Calculated properties

| Compound | System | Functional | Remark | Result |
|---|---|---|---|---|
| antipolar Pbca phase of ZrO₂ with La and Nb substituted on 12.5% and 12.5% of the cation sites, respectively | zero stress, one Zr₂₄La₄Nb₄O₆₄ special quasirandom structure (SQS) | r²SCAN | not checked against measurements | calculated electronic band gap (counting any defect levels) 3.16 eV |
| the gas-phase protolysis HfCl4 + N2H4 → Hf(NH2NH)Cl3 + HCl | - | ωB97X-D3(BJ) | - | distance between the Hf and Cl atoms of the reacting bond in the first reactant 2.31 Å; Mayer bond order of the reacting Hf-Cl bond in the first reactant 1.17; first reactant's Hirshfeld charge on hafnium 0.66 e; reacting H-N bond distance in reactant 2 1.02 Å; BO_Mayer(H–N) of the reacting bond in reactant 2 0.99 |